Relaxed structures from a DFT study of interstitial O near the interface of SiO2 on 4H-SiC(1-100)

They can include metastable forms and reference structures, such as a clean host or a free molecule. Learned potentials proposed many of the starting structures, and made any amorphous part.

A periodic cell (C80H4O70Si112, charge +2), relaxed in r2SCAN:
266
Lattice="12.3112 0 0 0 10.0772 0 -0.1149 0.7693 25.09" pbc="T T T"
C 7.809 6.94 0.123
C 4.645 7.158 0.136
Si 4.526 5.241 0.152
C 1.51 7.155 0.234
H 3.062 10.006 0.172
Si 1.53 5.262 0.317
C 10.717 6.906 0.265
C 6.1 4.54 1.018
Si 3.053 2.742 1.113
Si 6.187 2.667 1.133
Si 3.082 7.744 1.132
Si 6.179 7.735 1.084
C 9.218 9.638 1.095
Si 12.264 2.63 1.169
C 0.02 4.503 1.172
C 3.067 4.64 1.196
Si 9.228 7.691 1.185
Si 12.29 7.73 1.171
C 3.07 9.609 1.196
C 6.223 9.633 1.158
C 12.228 9.62 1.186
C 9.23 2.779 1.579
O 9.223 4.309 1.773
Si 1.514 0.163 2.043
Si 4.627 0.174 2.025
C 1.521 2.055 2.027
C 4.618 2.071 1.996
Si 7.741 0.201 2.068
Si 10.7 0.195 2.077
C 7.833 2.146 2.071
C 10.613 2.133 2.088
Si 6.159 5.202 2.877
C 3.078 7.116 2.915
C 6.176 7.097 2.861
C 9.228 7.065 2.941
C 12.289 7.083 2.926
Si 3.073 5.227 2.954
Si 12.286 5.185 2.955
Si 9.226 5.189 3.162
Si 1.531 2.688 3.818
Si 4.604 2.691 3.797
C 1.528 4.58 3.836
C 4.623 4.582 3.798
Si 1.533 7.728 3.823
Si 4.619 7.734 3.796
Si 7.683 7.731 3.824
Si 10.771 7.729 3.845
C 1.518 9.612 3.818
C 4.623 9.62 3.803
C 7.706 9.621 3.829
C 10.745 9.617 3.838
Si 7.694 2.699 3.877
Si 10.755 2.694 3.89
C 7.645 4.589 3.893
C 10.789 4.583 3.925
Si -0.012 0.168 4.724
Si 3.07 0.168 4.7
Si 6.151 0.172 4.709
C -0.005 2.063 4.716
C 3.069 2.066 4.692
C 6.141 2.064 4.691
Si 9.226 0.175 4.753
C 9.224 2.073 4.764
Si 1.525 5.213 5.625
Si 4.614 5.214 5.593
C 1.526 7.107 5.604
C 4.62 7.111 5.576
C 7.689 7.119 5.601
C 10.765 7.116 5.62
Si 7.66 5.226 5.654
Si 10.782 5.225 5.673
Si -0.012 2.697 6.504
Si 3.064 2.695 6.475
Si 6.144 2.695 6.477
Si 9.229 2.705 6.533
C -0.006 4.586 6.539
C 3.073 4.585 6.494
C 6.127 4.583 6.502
C 9.224 4.595 6.521
Si -0.01 7.739 6.515
Si 3.075 7.732 6.487
Si 6.15 7.743 6.487
Si 9.227 7.743 6.511
C -0.013 9.624 6.499
C 3.067 9.62 6.478
C 6.153 9.627 6.481
C 9.232 9.627 6.515
C 4.606 2.07 7.335
C 1.521 2.071 7.365
C 7.679 2.077 7.376
C 10.773 2.083 7.416
Si 1.527 10.254 7.382
Si 4.607 10.253 7.361
Si 7.689 10.261 7.386
Si 10.77 10.261 7.409
Si -0.021 5.222 8.315
Si 3.072 5.218 8.293
Si 6.131 5.222 8.266
Si 9.225 5.229 8.299
C -0.02 7.114 8.298
C 3.078 7.111 8.272
C 6.161 7.114 8.253
C 9.228 7.12 8.283
Si 1.509 2.693 9.142
Si 4.607 2.702 9.096
Si 7.676 2.708 9.146
C 7.669 4.594 9.126
C 4.615 9.614 9.128
Si 10.776 2.711 9.206
C 1.514 4.582 9.17
C 4.62 4.591 9.188
C 10.745 4.601 9.238
Si 1.532 7.74 9.166
Si 4.636 7.731 9.153
Si 7.691 7.748 9.166
Si 10.748 7.745 9.199
C 1.521 9.626 9.159
C 7.696 9.634 9.156
C 10.774 9.634 9.184
C 3.071 2.044 9.931
C 6.124 2.071 9.979
C 9.213 2.081 10.04
Si 3.078 10.225 10.02
Si 6.144 10.264 10.01
C 0.006 2.093 10.122
Si -0.004 10.266 10.093
Si 9.235 10.27 10.06
Si 1.505 5.234 10.937
Si 7.654 5.241 10.87
C 1.535 7.124 10.942
C 4.678 7.116 10.938
C 7.694 7.136 10.947
Si 4.654 5.223 11.004
Si 10.742 5.255 11.042
C 10.727 7.145 11.005
Si 3.053 2.703 11.632
Si 6.071 2.682 11.73
Si 9.237 2.681 11.807
C 3.049 4.588 11.768
C 9.121 4.565 11.817
Si 3.124 7.699 11.792
Si -0.012 7.761 11.825
Si 6.186 7.802 11.843
C 3.091 9.57 11.801
C 6.153 9.681 11.778
C 9.238 9.692 11.846
Si 0.005 2.755 11.939
C -0.026 4.646 11.942
C 6.216 4.553 11.883
Si 9.191 7.814 11.888
C -0.005 9.623 11.881
C 4.529 2.091 12.616
C 1.628 2.046 12.667
C 7.612 2.119 12.662
C 10.75 2.083 12.73
Si 1.579 10.218 12.693
Si 4.603 10.276 12.675
Si 7.671 10.32 12.693
Si 10.782 10.286 12.799
O 8.711 4.928 13.179
O 3.299 6.929 13.244
O -0.055 7.103 13.325
Si 3.004 5.34 13.478
O 6.393 7.479 13.464
O 8.983 7.545 13.513
Si 7.149 4.462 13.554
Si 0.096 5.505 13.632
H 10.684 2.47 13.757
O 7.353 2.836 13.893
O 2.131 2.514 13.964
H 4.636 9.813 14.077
Si 3.773 2.776 14.156
O 1.575 5.247 14.215
O 1.717 9.699 14.21
O 7.627 9.705 14.2
O 4.018 4.403 14.345
Si 7.664 8.073 14.344
O 10.834 9.821 14.36
O 11.376 5.065 14.784
O 6.644 5.112 14.902
O 4.208 2.087 15.522
O 2.79 7.755 15.743
Si 1.752 9.006 15.666
O 7.645 7.79 15.93
Si 11.188 9.419 15.896
O 0.231 8.523 15.971
Si 11.308 4.699 16.36
Si 6.087 5.179 16.423
O 10.97 3.12 16.483
O 5.055 6.429 16.479
O 9.945 8.689 16.583
O 2.266 10.138 16.715
O 11.504 0.635 16.789
Si 3.961 7.541 16.856
Si 4.177 2.856 16.953
O 5.466 3.803 17.001
O 10.094 5.515 17.026
O 2.93 3.878 17.104
O 0.421 4.953 17.127
O 4.587 9.04 17.15
Si 8.498 8.374 17.219
O 7.391 5.305 17.318
Si 11.669 2.049 17.475
O 0.904 2.446 17.716
Si 3.536 10.178 17.73
Si 1.5 3.949 17.833
O 7.754 9.68 17.887
O 4.136 1.591 17.97
Si 8.801 5.588 17.993
O 3.19 7.109 18.224
O 8.681 7.191 18.345
O 11.003 2.128 18.94
O 8.956 4.423 19.129
O 3.046 9.623 19.177
O 1.747 4.357 19.379
Si 7.975 10.278 19.406
Si 3.229 8.051 19.543
O 9.535 9.827 19.588
O 7.866 1.856 19.667
O 4.713 7.87 20.145
Si 8.535 3.29 20.236
O 11.614 8.149 20.374
O 6.922 9.454 20.382
Si 11.22 2.167 20.541
O 2.004 7.616 20.477
Si 10.595 9.383 20.713
Si 1.155 4.331 20.876
O 0.144 3.077 21.039
O 6.962 6.818 20.964
Si 6.061 8.181 20.954
O 9.837 2.817 21.086
O 0.34 5.729 21.111
Si 0.543 7.34 21.084
O 11.444 10.72 21.078
O 7.67 4.224 21.304
O 2.403 4.109 21.933
Si 7.611 5.713 21.947
O 9.554 8.936 21.881
O 9.083 6.348 22.419
O 5.547 8.365 22.484
O 0.562 7.906 22.599
Si 9.272 7.862 23
O 2.96 8.885 23.092
O 6.805 5.667 23.375
Si 2.744 4.456 23.469
Si 1.431 8.768 23.63
Si 4.504 8.897 23.576
O 4.081 5.378 23.747
H 11.457 5.83 23.702
O 0.843 10.301 23.709
O 7.628 0.776 23.81
O 10.553 0.758 23.849
O 4.943 10.474 23.759
O 1.487 5.387 23.917
O 7.944 8.244 23.906
O 10.515 8.146 24.019
O 9.095 2.779 24.077
Si 9.089 1.159 24.429
Si 6.188 1.067 24.539
Si 12.012 1.006 24.551
O 2.869 3.216 24.561
O 6.068 2.692 24.744
O 12.161 2.639 24.772
Si 9.131 4.146 24.929
Si 7.323 5.83 24.922
Si 10.909 5.818 25.071

A periodic cell (C80H4O70Si112, charge +2), relaxed in r2SCAN:
266
Lattice="12.3112 0 0 0 10.0772 0 -0.1149 0.7693 25.09" pbc="T T T"
Si 10.889 5.043 0.024
C 7.797 6.978 0.104
C 4.643 7.16 0.14
Si 4.54 5.242 0.152
C 1.503 7.154 0.232
H 3.056 10.014 0.162
Si 1.504 5.262 0.307
C 10.738 6.928 0.277
C 9.193 4.34 0.473
C 6.115 4.548 1.01
Si 9.204 2.588 1.071
Si 12.305 2.62 1.137
Si 6.119 2.666 1.111
Si 3.043 2.76 1.106
C 12.292 4.511 1.143
Si 3.075 7.75 1.128
Si 6.174 7.757 1.081
C 6.195 9.633 1.15
C 3.056 4.655 1.182
Si 12.289 7.744 1.175
C 3.063 9.615 1.186
C 9.209 9.558 1.173
C 12.241 9.614 1.178
Si 9.216 7.66 1.27
O 9.016 5.173 1.627
Si 1.512 0.178 2.034
Si 4.608 0.191 2.018
C 1.539 2.071 2.018
C 4.575 2.087 1.991
C 7.675 2.094 2.04
C 10.737 2.077 2.043
Si 7.687 0.176 2.084
Si 10.732 0.166 2.088
Si 3.062 5.243 2.939
Si 6.155 5.213 2.857
Si 12.267 5.2 2.926
C 3.07 7.132 2.913
C 6.18 7.115 2.863
C 12.277 7.101 2.933
C 9.226 7.184 3.072
Si 9.195 5.325 3.211
Si 1.523 2.709 3.804
Si 4.588 2.712 3.786
Si 7.679 2.711 3.825
Si 10.741 2.702 3.824
C 1.512 4.6 3.822
C 4.613 4.603 3.791
Si 1.524 7.746 3.821
Si 4.614 7.752 3.791
C 1.513 9.633 3.816
C 4.612 9.639 3.801
C 7.641 4.598 3.883
C 10.754 4.593 3.87
Si 7.657 7.782 3.868
Si 10.781 7.781 3.889
C 7.675 9.654 3.856
C 10.761 9.652 3.862
Si -0.01 0.203 4.729
Si 3.06 0.188 4.698
Si 6.128 0.206 4.716
Si 9.217 0.198 4.747
C -0.018 2.095 4.703
C 3.057 2.085 4.691
C 6.128 2.093 4.687
C 9.214 2.089 4.724
Si 1.513 5.23 5.609
Si 4.6 5.231 5.581
Si 7.642 5.234 5.649
Si 10.767 5.234 5.648
C 1.518 7.124 5.604
C 4.609 7.128 5.575
C 7.668 7.13 5.624
C 10.766 7.126 5.641
Si -0.023 2.714 6.487
Si 3.051 2.712 6.468
Si 6.13 2.713 6.466
Si 9.218 2.718 6.502
C -0.02 4.601 6.522
C 3.061 4.602 6.489
C 6.111 4.598 6.5
C 9.214 4.609 6.51
Si 3.065 7.748 6.487
Si -0.013 7.754 6.524
Si 6.131 7.759 6.497
Si 9.217 7.756 6.517
C -0.017 9.642 6.502
C 3.057 9.637 6.478
C 6.138 9.645 6.487
C 9.222 9.643 6.512
C 4.595 2.086 7.334
C 1.508 2.087 7.361
C 7.672 2.092 7.362
C 10.761 2.098 7.402
Si 1.518 10.271 7.384
Si 4.593 10.27 7.365
Si 7.677 10.276 7.383
Si 10.761 10.276 7.407
Si -0.034 5.237 8.302
Si 3.06 5.232 8.285
Si 6.119 5.237 8.261
Si 9.215 5.242 8.288
C -0.026 7.128 8.303
C 3.068 7.126 8.273
C 6.147 7.128 8.261
C 9.218 7.132 8.287
Si 1.496 2.707 9.134
Si 4.596 2.716 9.091
Si 7.669 2.721 9.133
C 7.66 4.607 9.121
C 4.603 9.627 9.131
Si 10.763 2.724 9.193
C 1.502 4.595 9.163
C 4.609 4.603 9.185
C 10.736 4.613 9.229
Si 4.623 7.744 9.159
Si 1.523 7.753 9.171
Si 7.68 7.761 9.168
Si 10.739 7.758 9.201
C 1.512 9.639 9.162
C 7.687 9.647 9.155
C 10.764 9.646 9.184
C 3.059 2.056 9.929
C 6.117 2.082 9.974
C 9.204 2.09 10.033
Si 3.067 10.238 10.025
Si 6.134 10.275 10.011
C -0.006 2.104 10.117
Si -0.015 10.277 10.096
Si 9.224 10.282 10.06
Si 1.493 5.246 10.932
Si 7.649 5.253 10.865
C 1.526 7.135 10.945
C 4.667 7.127 10.942
C 7.684 7.146 10.948
Si 4.645 5.234 11
Si 10.73 5.267 11.034
C 10.717 7.155 11.005
Si 3.042 2.716 11.627
Si 6.063 2.693 11.723
Si 9.226 2.694 11.799
C 3.039 4.599 11.766
C 9.117 4.571 11.808
Si 3.112 7.708 11.797
Si -0.024 7.768 11.829
Si 6.177 7.811 11.847
C 3.082 9.581 11.804
C 6.144 9.689 11.778
C 9.228 9.701 11.847
Si -0.009 2.765 11.931
C 6.212 4.561 11.879
C -0.036 4.654 11.937
Si 9.181 7.824 11.89
C -0.014 9.631 11.886
C 4.52 2.101 12.61
C 1.622 2.052 12.671
C 7.606 2.123 12.664
C 10.74 2.088 12.73
Si 1.567 10.222 12.703
Si 4.595 10.287 12.676
Si 7.66 10.326 12.7
Si 10.77 10.293 12.806
O 8.706 4.94 13.174
O 3.288 6.938 13.247
O 12.242 7.106 13.326
Si 2.994 5.348 13.478
O 6.384 7.486 13.467
O 8.975 7.556 13.515
Si 7.15 4.47 13.551
Si 0.084 5.508 13.631
H 10.675 2.483 13.754
O 7.34 2.841 13.888
O 2.123 2.519 13.963
H 4.628 9.828 14.079
Si 3.768 2.784 14.154
O 1.565 5.25 14.211
O 1.717 9.7 14.219
O 7.616 9.709 14.206
O 4.009 4.41 14.341
Si 7.656 8.076 14.35
O 10.827 9.825 14.366
O 11.369 5.058 14.782
O 6.638 5.116 14.898
O 4.205 2.083 15.511
O 2.786 7.743 15.75
Si 1.75 8.996 15.673
O 7.638 7.782 15.933
Si 11.182 9.406 15.9
O 0.227 8.513 15.965
Si 11.309 4.681 16.357
Si 6.089 5.17 16.423
O 10.98 3.098 16.468
O 5.056 6.418 16.481
O 9.941 8.664 16.579
O 2.263 10.121 16.73
O 11.496 0.614 16.805
Si 4.178 2.845 16.948
Si 3.963 7.531 16.859
O 5.469 3.79 16.991
O 10.096 5.487 17.031
O 2.933 3.868 17.092
O 0.424 4.936 17.119
O 4.591 9.031 17.141
Si 8.499 8.347 17.228
O 7.397 5.283 17.312
Si 11.673 2.035 17.474
O 0.912 2.429 17.704
Si 3.543 10.163 17.736
Si 1.504 3.934 17.827
O 7.757 9.646 17.907
O 4.139 1.58 17.962
Si 8.803 5.554 18
O 3.202 7.102 18.232
O 8.684 7.16 18.349
O 11.014 2.133 18.94
O 8.956 4.379 19.124
O 3.076 9.609 19.189
O 1.758 4.34 19.369
Si 7.993 10.235 19.428
Si 3.257 8.036 19.557
O 9.562 9.801 19.583
O 7.879 1.812 19.686
Si 8.551 3.249 20.244
O 4.743 7.846 20.152
O 11.65 8.14 20.35
O 6.966 9.389 20.414
Si 11.242 2.154 20.541
O 2.036 7.603 20.497
Si 10.633 9.37 20.703
Si 1.168 4.324 20.869
O 0.163 3.068 21.038
O 6.953 6.746 21.028
Si 6.085 8.125 20.984
O 9.854 2.782 21.096
O 0.349 5.72 21.09
Si 0.563 7.327 21.08
O 11.483 10.706 21.061
O 7.697 4.178 21.312
O 2.417 4.12 21.925
O 9.608 8.929 21.884
Si 7.662 5.651 21.99
O 9.122 6.354 22.391
O 5.557 8.323 22.509
O 0.558 7.889 22.597
Si 9.306 7.848 22.989
O 2.96 8.874 23.09
Si 2.742 4.476 23.463
O 6.95 5.54 23.453
Si 1.427 8.759 23.624
Si 4.504 8.886 23.578
O 4.083 5.396 23.739
H 11.189 5.583 23.723
O 0.828 10.287 23.692
O 4.95 10.461 23.738
O 7.636 0.779 23.824
O 10.53 0.737 23.86
O 1.47 5.398 23.901
O 7.998 8.283 23.919
O 10.531 8.148 24.041
Si 9.082 1.029 24.544
Si 12.002 0.999 24.537
Si 6.18 1.073 24.526
O 2.865 3.236 24.554
O -0.109 2.623 24.746
O 9.1 2.636 24.718
O 6.002 2.687 24.726
Si 7.423 5.842 24.983

A periodic cell (C80H4O70Si112, charge +1, net moment 1 μB), relaxed in r2SCAN:
266
Lattice="12.3112 0 0 0 10.0772 0 -0.1149 0.7693 25.09" pbc="T T T"
Si 4.53 5.24 0.142
C 4.629 7.153 0.146
C 7.801 6.943 0.186
C 1.486 7.146 0.238
H 3.045 10.002 0.167
Si 1.442 5.258 0.307
C 10.715 6.905 0.43
Si 10.531 5.054 0.61
Si 9.204 2.677 0.943
C 6.137 4.534 0.977
Si 12.278 2.6 1.129
Si 6.121 2.656 1.091
Si 3.031 2.755 1.102
Si 3.066 7.735 1.125
Si 6.181 7.734 1.062
C 12.238 4.499 1.156
C 3.028 4.649 1.174
Si 12.278 7.723 1.196
C 9.187 9.522 1.218
C 3.054 9.602 1.191
C 6.189 9.623 1.153
C 12.238 9.597 1.207
Si 9.197 7.663 1.282
O 9.416 4.692 1.82
Si 1.508 0.167 2.04
Si 4.606 0.179 2.012
C 1.528 2.064 2.011
C 4.572 2.079 1.975
C 7.692 2.125 1.996
C 10.711 2.091 2.022
Si 7.685 0.192 2.075
Si 10.716 0.171 2.086
Si 6.173 5.207 2.84
Si 3.07 5.234 2.935
C 3.074 7.124 2.916
C 6.185 7.107 2.857
Si 12.293 5.19 2.983
C 12.296 7.09 2.962
C 9.235 7.131 3.062
Si 9.251 5.297 3.292
Si 1.529 2.695 3.802
Si 4.598 2.704 3.773
Si 7.694 2.713 3.796
Si 10.749 2.705 3.823
C 1.538 4.586 3.839
C 4.628 4.595 3.778
Si 1.537 7.74 3.832
Si 4.623 7.744 3.784
C 1.52 9.627 3.824
C 4.617 9.633 3.8
C 7.681 9.65 3.849
C 7.657 4.601 3.875
Si 7.668 7.768 3.854
Si 10.788 7.765 3.891
C 10.759 9.643 3.864
C 10.813 4.593 3.979
Si -0.006 0.194 4.73
Si 3.07 0.18 4.698
Si 6.137 0.2 4.71
Si 9.22 0.197 4.744
C -0.011 2.084 4.704
C 3.069 2.078 4.686
C 6.142 2.089 4.67
C 9.219 2.089 4.719
Si 1.531 5.225 5.627
Si 4.615 5.226 5.574
Si 7.655 5.234 5.649
C 1.531 7.12 5.616
C 4.62 7.123 5.574
C 7.68 7.13 5.622
Si 10.801 5.233 5.706
C 10.776 7.128 5.655
Si -0.011 2.711 6.491
Si 3.065 2.707 6.465
Si 6.144 2.708 6.455
Si 9.227 2.717 6.5
C 3.08 4.597 6.493
C 6.125 4.595 6.495
C 9.224 4.609 6.524
Si 3.08 7.744 6.489
Si -0.001 7.754 6.532
Si 6.143 7.756 6.493
Si 9.226 7.757 6.52
C -0.008 9.64 6.507
C 3.068 9.633 6.481
C 6.147 9.643 6.484
C 9.229 9.643 6.513
C 0.011 4.598 6.561
C 4.609 2.083 7.329
C 1.522 2.084 7.362
C 7.681 2.09 7.36
C 10.769 2.098 7.403
Si 1.53 10.268 7.385
Si 4.606 10.267 7.363
Si 7.686 10.274 7.382
Si 10.769 10.276 7.406
Si -0.014 5.235 8.326
Si 3.076 5.229 8.29
Si 6.131 5.234 8.26
Si 9.223 5.24 8.299
C -0.014 7.128 8.313
C 3.08 7.124 8.278
C 6.157 7.126 8.26
C 9.227 7.132 8.292
Si 1.51 2.706 9.137
Si 4.61 2.714 9.088
Si 7.678 2.719 9.133
C 7.668 4.606 9.124
C 4.614 9.625 9.131
Si 10.771 2.724 9.196
C 1.522 4.595 9.177
C 4.622 4.601 9.187
C 10.747 4.615 9.238
Si 4.636 7.742 9.159
Si 1.536 7.753 9.174
Si 7.689 7.76 9.17
Si 10.749 7.759 9.205
C 1.523 9.639 9.164
C 7.694 9.645 9.155
C 10.772 9.648 9.184
C 3.073 2.056 9.927
C 6.126 2.081 9.973
C 9.212 2.091 10.033
Si 3.08 10.237 10.021
Si 6.144 10.274 10.01
C 0.005 2.106 10.116
Si -0.006 10.279 10.091
Si 9.232 10.283 10.059
Si 1.508 5.245 10.941
Si 7.658 5.25 10.87
C 4.678 7.125 10.945
Si 4.659 5.232 11.003
Si 10.737 5.268 11.043
C 1.537 7.136 10.951
C 7.694 7.146 10.953
C 10.727 7.159 11.011
Si 3.055 2.714 11.627
Si 6.077 2.691 11.726
Si 9.229 2.697 11.805
C 3.053 4.599 11.771
C 9.13 4.575 11.806
Si 3.126 7.709 11.797
Si -0.014 7.772 11.829
Si 6.186 7.812 11.848
C 3.092 9.581 11.802
C 6.152 9.688 11.778
C 9.235 9.704 11.847
Si 0.002 2.766 11.934
C 6.22 4.561 11.882
C -0.025 4.658 11.941
Si 9.19 7.827 11.892
C -0.007 9.635 11.882
C 4.531 2.101 12.61
C 1.629 2.058 12.66
C 7.617 2.126 12.656
C 10.75 2.095 12.726
Si 1.578 10.231 12.686
Si 4.604 10.288 12.671
Si 7.666 10.334 12.693
Si 10.777 10.299 12.798
O 8.709 4.948 13.176
O 3.299 6.939 13.251
O -0.058 7.111 13.329
Si 3.005 5.349 13.479
O 6.393 7.496 13.473
O 8.984 7.566 13.521
Si 7.159 4.464 13.552
Si 0.095 5.511 13.63
H 10.684 2.485 13.752
O 7.334 2.841 13.896
O 2.134 2.522 13.961
Si 3.777 2.784 14.149
H 4.635 9.828 14.075
O 1.575 5.256 14.215
O 1.713 9.707 14.203
O 7.623 9.722 14.204
O 4.018 4.412 14.347
Si 7.664 8.091 14.351
O 10.83 9.83 14.362
O 11.377 5.063 14.784
O 6.647 5.12 14.9
O 4.213 2.095 15.516
O 2.791 7.77 15.746
Si 1.751 9.018 15.658
O 7.649 7.809 15.939
Si 11.188 9.421 15.895
O 0.234 8.529 15.967
Si 11.3 4.693 16.358
Si 6.085 5.19 16.416
O 10.966 3.113 16.485
O 5.063 6.45 16.466
O 9.954 8.682 16.592
O 2.264 10.16 16.695
O 11.505 0.633 16.793
Si 4.167 2.866 16.945
Si 3.968 7.558 16.853
O 5.448 3.823 17
O 10.082 5.499 17.025
O 2.909 3.873 17.084
O 0.41 4.951 17.128
O 4.585 9.062 17.146
Si 8.51 8.366 17.237
O 7.383 5.307 17.321
Si 11.654 2.044 17.488
O 0.886 2.449 17.743
Si 3.524 10.193 17.723
Si 1.49 3.95 17.836
O 7.786 9.667 17.932
O 4.125 1.604 17.967
Si 8.794 5.572 18.003
O 3.213 7.117 18.223
O 8.69 7.176 18.352
O 10.971 2.104 18.946
O 8.944 4.397 19.128
O 3.012 9.631 19.157
O 1.758 4.37 19.372
Si 3.227 8.066 19.539
Si 7.982 10.251 19.462
O 7.862 1.831 19.69
O 9.524 9.794 19.698
O 4.699 7.932 20.16
Si 8.518 3.274 20.251
O 11.66 8.174 20.332
O 6.932 9.425 20.43
Si 11.209 2.165 20.547
O 2.019 7.595 20.468
Si 10.639 9.371 20.779
Si 1.144 4.344 20.863
O 6.876 6.753 20.937
O 0.133 3.091 21.005
Si 6.052 8.155 20.986
O 11.465 0.658 21.102
O 9.827 2.811 21.102
O 0.32 5.736 21.079
Si 0.552 7.341 21.067
O 7.633 4.194 21.297
O 2.379 4.13 21.928
Si 7.591 5.696 21.934
O 9.734 8.875 22.018
O 9.079 6.352 22.24
O 5.562 8.323 22.523
O 0.567 7.905 22.576
Si 9.388 7.723 23.051
O 2.954 8.854 23.091
O 6.857 5.682 23.393
Si 2.693 4.48 23.471
Si 1.422 8.747 23.634
Si 4.495 8.873 23.589
O 4.028 5.408 23.732
O 0.834 10.277 23.709
O 4.925 10.454 23.746
H 9.281 4.509 23.752
O 7.612 10.752 23.829
O 1.395 5.371 23.908
O 10.527 10.62 23.922
O 8.121 8.23 23.981
O 10.663 7.676 24.079
Si 6.174 1.045 24.528
O 2.84 3.233 24.548
Si 9.062 0.877 24.571
Si 11.987 0.947 24.564
O 9.109 2.453 24.747
O 12.157 2.58 24.742
O 6.015 2.666 24.706
C 9.137 4.911 24.746
Si 7.458 5.828 24.921
